PBEsol run on GaAl2As3 (space group No. 156) finished: lattice parameter a = 4.015 angstrom, unit-cell parameter c = 9.827 angstrom, crystal density = 4.218 g/cc, average nearest-neighbor distance ⟨d_NN⟩ = 2.457 angstrom
HSE06@PBE run on LiI (space group Fm-3m), +1.5% biaxial strain in the (001) plane, other dimensions held finished: theoretical energy gap = 5.2 eV [experiment: unstrained LiI (rock salt, Fm-3m): band gap 6.1 eV (mostly low-temperature values)]